First-principles data

Compound	Symmetry	System	Functional	Remark	Result
amorphous SiO2 with 1.4 free OH per nm²	-	ligand transfer O* + GeF4 → O-GeF3* + F*, which hands F to a top Si atom (originally bonded to 4 O), 1.45 nm² cell	rev-vdW-DF2//r²SCAN+rVV10	not checked against measurements; a higher saddle may lie on the way; one patch of a glass that a learned potential made; the saddle covers only a later part of the step; the site is in a strained three-membered ring; the surface is metastable, as it has a lower form	intrinsic barrier from the adsorbed state 0.51 eV; energy of the transition state relative to the isolated reactants 0.10 eV; overall activation energy, taken as the largest climb from any state to a later one 0.51 eV
reconstructed OH-terminated amorphous InGaZnO$_4$ after addition of HCl at 1.7 per nm²	-	recoil ejection of Cl from the surface, outermost Cl atom with 1 Cl-Ga bond to the surface, recoil along the outward surface normal, 1.16 nm² cell, 0 K	DFT (r2SCAN)	not checked against measurements; a learned potential made the glass	energy to remove a neutral Cl atom to infinity without relaxation 4.59 eV
H-terminated Si(110) (one H per surface Si) after addition of 3.2 HF per nm²	-	recoil ejection of SiF3 from the surface, entire SiF$_3$ fragment knocked perpendicularly away from the surface, initially held by 1 Si–Si bond with its Si atom 0.97 Å lower than the highest atom, lateral cell area 1.25 nm², 0 K	r²SCAN molecular dynamics	this method missed its lab check on differences between elements' cohesive energies; the threshold for a recoil of one of its atoms alone could be quite different	recoil energy at the ejection threshold 5.44 eV; ratio of the threshold recoil energy T$_{th}$ to the fixed-atom removal energy E$_{rem}$ 1.68
the reaction AlCl3* → AlCl2* + Cl* on Al-terminated RuAl(100) precovered with 5.6 Cl per nm²	-	1.07 nm² cell	RPBE//rev-vdW-DF2	the saddle has no imaginary mode on a rigid slab; the search may have missed a lower arrangement of the layer; any barrier to entering the layer is left out	transition-state energy referenced to the vapor-phase reactant 0.09 eV
amorphous In-Ga-Zn-O (In:Ga:Zn = 2:1:3)	-	Ga atom (bonded to 4 O; 3.74 Å from the defect) at an O vacancy (charge +2; the missing O was bonded to 2 In and 1 Zn; nearest metals Zn at 2.3 Å, In at 2.3 Å, In at 2.8 Å, In at 3.1 Å and In at 3.2 Å)	HSE06 on r²SCAN geometries	such values missed their lab check; a learned potential made the glass	C_Q (e²qQ/h) of ⁷¹Ga -14.0 MHz
gaseous WMe3	-	name: trimethyltungsten	binary-encounter-Bethe (BEB) theory on Hartree-Fock orbitals with an ωB97M-V threshold	not checked against measurements	total electron ionization cross section at 8 eV 0.193 Å²; total electron ionization cross section at 10 eV 0.729 Å²; total electron ionization cross section at 12 eV 1.51 Å²; total electron ionization cross section at 15 eV 3.22 Å²
monoclinic HfO$_2$	P2$_1$/c, No. 14	La dopant on a Hf site paired with a La dopant on a Hf site, charge -1, spin 1/2, about C1 symmetry, nucleus: La with 7 O at 2.24 to 2.44 Å, part of the defect, 4.36 Å from the atom with the most spin	DD-PBE0 on HSE06 geometries	this charge is never the stable one	net spin within the atom's Voronoi cell 0.002 electrons
amorphous GaZnO_x (Ga/Zn = 1/1)	-	O atom (bonded to 3 Ga and 1 Zn at 1.90 to 2.33 Å), melt-quench model no. 8, without defects	HSE06 on r²SCAN geometries	such values missed their lab check; a learned potential made the glass	¹⁷O C_Q -3.00 MHz
Mo(110)/a-Al$_2$O$_3$/Mo(110) stack with 6.2 extra O atoms per nm²	-	O atom (bonded to 3 Al at 1.75 to 1.94 Å; 2.4 Å from the defect's centre; 3.0 Å into the amorphous Al2O3 from the electrode's outer plane) at an O vacancy (1.2 Å outside the electrode's outer plane) in a stack	DFT (r2SCAN)	one small model of the interface; the stack has a lower, rebuilt form	O Bader charge (ground state) -1.72 e; screening charge (electrons gained) on the core-hole atom in bands within roughly 1 eV of E$_F$ -0.01
formation of WF$_5$ and GeH$_3$F from WF$_6$ and GeH$_3$ via gas-phase abstraction	-	-	CCSD(T)//ωB97X-D3(BJ)	the same calculation in ωB97M-V missed its lab check on transition metals' reaction enthalpies; strong spin-orbit coupling is left out	ΔH of reaction at 298 K -33.7 kJ mol⁻¹
N diffusion along the Σ17 (530)[001] symmetric tilt grain boundary in bcc Mo	-	-	DFT (r2SCAN)	this method missed its lab check	activation energy Q for diffusion parallel to [001], incl. any defect formation 1.31 eV; activation energy Q for diffusion parallel to [3$\bar{5}$0], incl. any defect formation 1.31 eV; activation energy in the easiest direction minus the bulk value 0.52 eV; lowest grain-boundary diffusion activation energy relative to bulk, including the segregation energy -1.43 eV
RhCl3* dissociation to RhCl2* and Cl* on the Al/Rh-terminated RhAl(110) surface at a preadsorbed C2H5 coverage of 4.9 nm⁻²	-	slab cell with a surface area of 1.01 nm²	rev-vdW-DF2	this method missed its lab check on clean surfaces' barriers; the layer rearranges into a higher form than its reference, and a lower one may exist; further bonds break past the saddle	activation energy from the adsorbed reactant 0.43 eV; transition-state energy referenced to the vapor-phase reactant -2.93 eV; ΔE$_{TS}$ relative to the clean surface (gas-phase reference for both) 1.63 eV
Ni$_2$Al$_3$	P$\bar{3}$m1, No. 164	unsupported Ø 0.46 nm nanowire with [2$\bar{1}$$\bar{1}$0] axial orientation, made, 5-atom Al$_3$Ni$_2$ repeat unit, axial transport at 300 K	DFT (r2SCAN)	not checked against measurements	ballistic conductance G$_b$ with E$_F$ shifted by -0.2 eV 2.97 G₀; ballistic conductance G$_b$ with E$_F$ shifted by -0.1 eV 2.99 G₀; ballistic conductance G$_b$ with E$_F$ shifted by +0.1 eV 3.00 G₀; ballistic conductance G$_b$ with E$_F$ shifted by +0.2 eV 3.18 G₀
silicon-rich hydrogenated amorphous silicon nitride (SiN:H) with 13% H (modelled as Si52N56H16)	-	one H2 molecule	rev-vdW-DF2 on r²SCAN+rVV10 geometries	not checked against measurements; the glass is a bond-switching model	solution energy at the most stable site (relative to the free gas, negative if bound, median of 5 cells) -0.12 eV
gaseous In(PH2)F2	-	-	ωB97X-D3(BJ)	-	molecular dipole moment 4.05 D
Ge	-	Cd substitutional, at the measured lattice, charge -1, spin 1/2, about Cs symmetry, nucleus: Cd with 4 Ge at 2.51 to 2.58 Å, part of the defect, 2.58 Å from the atom with the most spin	hybrid DFT (HSE06)	probably depends on the cell's size; sensitive to the k-mesh; rough, as it's sensitive to the k-mesh; the isotropic part lacks core polarization	smallest-magnitude eigenvalue of the ¹¹¹Cd hyperfine tensor A -4.03 MHz; ¹¹¹Cd principal hyperfine coupling of intermediate magnitude 144 MHz; largest-magnitude eigenvalue of the ¹¹¹Cd hyperfine tensor A 148 MHz
NH$_3$* → NH$_2$* + H* step on a η2-CuAl(001) slab with Al/Cu termination, Miller indices referred to axes b < c < a	-	-	harmonic transition-state theory on rev-vdW-DF2	this method missed its lab check on barriers	log10 k$_{fwd}$ (s⁻¹) at 200 °C 4.5; log10 k$_{fwd}$ (s⁻¹) at 300 °C 5.9; log10 k$_{fwd}$ (s⁻¹) at 400 °C 6.9; log₁₀(k_−1/s⁻¹), reverse step, per site with θ = 1 for each reacting adsorbate, T = 300 °C 2.4; log10 γ at 300 °C, γ = reaction probability per gas-surface collision -0.6
O vacancy near the amorphous Hf$_{0.5}$Zr$_{0.5}$O$_2$/amorphous SiO$_2$ interface	-	1.9 Å into the amorphous Hf0.5Zr0.5O2 from interface 1, total charge +1, reaction: H in the O vacancy → the vacancy + H on a nearby anion	r²SCAN + harmonic transition-state theory	one path at one site in one model; the products have a lower arrangement; only H's modes are counted; no tunnelling; not checked against measurements	reverse H/D kinetic isotope effect at 125 °C 5.0; reverse H/D kinetic isotope effect at 400 °C 2.7
*HCOOH → *CHOH + *O on PF$_3$*-precovered Rh(111), 3.0 PF$_3$* nm⁻²	-	surface cell area 1.01 nm²	RPBE//rev-vdW-DF2	the barrier may be too high, as the path starts above the reactants' lowest state; the clean surface's value is doubtful	ΔE$_{TS}$ relative to the clean surface (gas-phase reference for both) 0.06 eV
amorphous In-Ga-Zn oxide (In:Ga:Zn = 5:1:6)	-	metal atom (of those within 4 Å) whose 1s level changes most at an O vacancy (charge +2)	HSE06 on r²SCAN geometries	such values missed their lab check, which had only other elements; a learned potential made the glass; some sites aren't minima in HSE06; some sites include a lasting rearrangement of the glass	mean absolute ¹¹⁵In NQCC (C_Q) for 14 sites occupied by In 307 MHz; lowest absolute value of C_Q(¹¹⁵In) across 14 sites occupied by indium 78 MHz; max. absolute ¹¹⁵In QCC (C_Q, 14 In sites) 626 MHz; variability (1 SD) in the magnitude of the ¹¹⁵In QCC (C_Q) across 14 In-occupied sites 135 MHz; mean magnitude of the ¹¹⁵In quadrupolar coupling constant C_Q over the 7 sites coordinated by 4 O 356 MHz; mean magnitude of the ¹¹⁵In quadrupolar coupling constant C_Q over the 6 sites coordinated by 5 O 256 MHz
4H-SiC	-	Mg dopant on a Si site paired with a Be dopant on a Si site, lowest-energy configuration for each charge state	HSEsol	not checked against measurements	Ω$_{rel}$ at q = 0 5.1 Å3; biaxial strain coefficient of the formation energy, (001) plane, tensile strain positive, charge state q = 0 -83 meV/%; rate of change of the formation energy with uniaxial-stress tensile strain along [100], q = 0, lowest value over orientations -109 meV/%; highest slope of formation energy vs. tensile strain among defect orientations, uniaxial stress along [100], charge 0 56 meV/%
the gas-phase dissociative electron attachment e⁻ + LaCl2(OEt) → LaCl(OEt) + Cl⁻	-	-	ωB97M-V//ωB97X-D3(BJ)	not checked against measurements	thermodynamic threshold energy at 0 K 1.81 eV
bilayer of GaSe-type Ga2SeTe (Te-Ga-Ga-Se from the bottom) on ZrSe2 sliding from AbC AbbA to AbC BccB stacking	-	stacking listed bottom to top, anions in uppercase, layers strained to a common in-plane lattice constant	optB86b-vdW	not checked against measurements; rough, as the gap is nearly or fully closed	electrostatic potential step change (top − bottom, in vacuum) -11.3 mV; switchable out-of-plane polarization P_2D (half the absolute change in dipole per area) 0.050 pC/m
amorphous In-Ga-Zn-O (In:Ga:Zn = 1:2:1)	-	O atom (bonded to 2 In, 1 Ga and 1 Zn; 3.08 Å from the defect) at an O vacancy holding two H (charge +2; as one H on metal and a hydroxyl; the missing O was bonded to 2 Ga and 1 Zn; nearest metals Ga at 1.7 Å, Zn at 2.1 Å, Ga at 2.9 Å, Ga at 3.1 Å and Zn at 3.3 Å)	HSE06 on r²SCAN geometries	such values missed their lab check; a learned potential made the glass; includes a lasting rearrangement of the glass	¹⁷O C_Q -1.85 MHz
Ru	P6$_3$/mmc, No. 194	randomly distributed substitutional Pd on Ru sites, 3.1 defects per 100 lattice sites	DFT-PBEsol	-	typical nearest-neighbour Pd–Pd separation 3.71 Å; typical separation of Pd from its nearest Ru neighbour 2.65 Å; typical nearest-neighbour Ru–Ru separation 2.61 Å
dissociation of adsorbed O$_2$ into 2 O adatoms on Ir(211) at a Cp coverage of 1.6 nm⁻²	-	surface cell area 1.82 nm²	r²SCAN+rVV10//rev-vdW-DF2	the same calculation in rev-vdW-DF2 missed its lab check on clean surfaces' barriers	activation energy from the adsorbed reactant 0.02 eV; activation energy of the reverse reaction from the separately adsorbed products 2.81 eV
aqueous H$_2$F$_3$⁻ + Si(CH$_3$)(NH$_2$)$_2$-NHSiH$_3$ (SiCN cluster model), fourth transition state of Si-N bond cleavage	-	3 further explicit waters, etchant at 1 mol/L, associative path; at this point: H transfer	B3LYP-D4/C-PCM	-	distance between the central Si and the leaving N 1.933 Å; magnitude of the unstable-mode frequency 637 cm-1
the aqueous oxidation of the Si-Si bond of SiH2-SiH2 in the ring SiH2(SiH2)4 (a cluster model of amorphous silicon) by H2O2	-	3 further explicit waters, etchant at 1 mol/L, multistep oxidation	ωB97M-V/SMD//B3LYP-D4	this method missed its lab check	overall free-energy barrier ΔG‡ (25 °C, largest climb from the reactants or any earlier minimum) 131.7 kJ mol⁻¹; log10 of the per-bond transition state theory rate in s⁻¹ at 25 °C in 1 M etchant -10.3; log_10 of the second-order transition-state theory rate constant per bond in M⁻¹ s⁻¹ (25 °C, dilute limit) -10.3
Si2N2O	-	recoiling Si atom, sinoite structure, axes c < b < a, bonded to 3 N and 1 O, 200-atom cell at 0 K, kicked about 3° off [100], 59° from pointing at a bonded neighbour, on a line that passes 1.5 Å from the N atom 0.9 Å ahead, one trajectory after a recoil of 51.4 eV	DFT (r2SCAN)	not checked against measurements	trajectory's peak potential energy above that of the defect-free crystal 39.05 eV
Si$_2$CN$_4$	Aea2, No. 41	Be dopant on a C site	r²SCAN with HSE06 band edges	the host's gap may be too narrow	(0/-) charge transition level above the VBM 2.16 eV; (0/-) charge transition level below the CBM 3.61 eV; (-/2-) charge transition level above the VBM 3.14 eV; (-/2-) charge transition level below the CBM 2.63 eV
gaseous CoCp(CO)(N2)	-	name: carbonyl(cyclopentadienyl)(dinitrogen)cobalt	ωB97M-V//ωB97X-D3(BJ)	a ground state's spin is unsure; spin-contaminated	anion relaxation energy, E(relaxed) − E(at neutral geometry), for an anion in loosely bound fragments -0.61 eV
cyclo[C(CH$_3$)(SiH)CHCHCHCH]* → (MeCp)* + SiH* on the Si-terminated ZrSi$_2$(021) surface (axes c < a < b)	-	-	rev-vdW-DF2	-	TS C···Si distance (bond cleavage) 2.30 Å; imaginary frequency of the transition state (magnitude, rigid slab) 129 cm-1; net adsorbate charge at the transition state from Bader analysis -0.51 e; ZPE difference between transition state and initial state -0.04 eV